Simulation summary

Formula & Symmetry & Case & Theory & Calculated widest gap near the Fermi level [eV] & Calculated gap between filled and empty levels [eV] & Net spin moment of the cell [μB] & Largest spin moment on one atom [μB] \\
\hline
BaCrS$_2$ & P4/nmm & aluminum dopant on a chromium site, 1 in 8 & HSE06 hybrid DFT & 0.652 & 0.000 & 3 & 3.768 \\